First-principles data

Calculations on CoFeB₂ (space group P2₁/m) (P21/m ordered phase, 40% dissimilar pairs) with PBEsol yield a calculated electronic band gap of 0.00 eV. Calculations on 6H-zinc sulfide (space group P6₃mc) (biaxially strained by -2% in the (101̄0) plane) with PET-OMat-S (machine-learned potential) yield an E(ε) − E(0) of 6.682 meV/atom and a mean in-plane normal stress in the tension-positive convention of -2.667 GPa. With PBEsol, we obtain for SrCo2Ga5 (space group Immm) a formation energy of -0.37 eV atom⁻¹. With mBEEF, we obtain for CsMg4SbBi2 (space group P4/mmm) a formation energy of -0.46 eV atom⁻¹. Calculations on Ni₄Pd₃Fe (space group Immm) with PBEsol yield a near-Fermi-level density of states (DOS, window half-width ≈ 0.2 eV) of 1.199 states/eV per atom, a spin polarisation in the vicinity of the Fermi level of -72.61 % and a maximum local spin moment of 3.089 μB. With PBEsol, we obtain for Ni₄AuCo₃ (space group Cm) a ⟨dNN⟩ (Au site, 12-fold coordination) of 2.572 Å. With PBEsol, we obtain for Ga₂AgSc₂ (space group P4/mbm) an atomic volume of 18.4 Å3/atom. Calculations on SnNa₂Br₄ (space group Cmmm) with LDA yield a direction-averaged hole mass mh (harmonic mean) of 1.019 m_0, a G_Hill of 9.53 GPa, an E_VRH of 24.29 GPa, a Poisson's ratio from the Hill-averaged bulk and shear moduli of 0.275 and an aggregate compressional wave velocity VP of 2.733 km s⁻¹. With r²SCAN+rVV10, we obtain for TiZrSe₃Te (space group Cm) (biaxially strained by -2% in the (100) plane) a unit cell dimension a of 14.22 Å, a unit-cell parameter b of 3.654 Å, a c of 6.339 Å, a theoretical density of 5.648 g/cm3, an average nearest-neighbor distance of 2.612 Å and a smallest first-neighbour distance of selenium of 2.546 Å. Calculations on As3N5 (space group C2/c) (at 15 GPa) with HSE06 yield a calculated minimum vertical band gap of 3.028 eV and a direction-averaged hole mass mh (harmonic mean) of 0.905 m_0. With PET-MAD-S 1.6 (machine-learned potential), we obtain for IrSb (space group Fm3̄m) a Debye temperature from elastic constants of 199.7 K. Calculations on PtPd₄RuSi₃ (space group Amm2) with HISS yield a calculated electronic band gap of 0.00 eV. With HSE06, we obtain for AlNF (space group C2/m) a calculated minimum vertical band gap of 1.624 eV and a direction-averaged hole mass mh (harmonic mean) of 0.528 m_0. With rev-vdW-DF2, we obtain for SnTa₂S₄Se₂ (space group P3m1) (biaxially strained by +2.4% in the (0001) plane) an atomic volume of 22.2 Å3/atom. Calculations on P₂Ir₂O₇ (space group Fd3̄m) with r2SCAN yield a R(589 nm) of 30.36 %, a n at 589 nm of 2.192, a k at 589 nm of 1.550, a n at 193 nm of 1.983 and a k at 193 nm of 1.848. With N12, we obtain for Ag12Ga3Au (space group Fmm2) (remark: doubtful: the average over energy may be far from the value at the Fermi level itself, and can even change the other way) a near-Fermi-level density of states (DOS, window half-width ≈ 0.4 eV) of 0.292 states/eV per atom.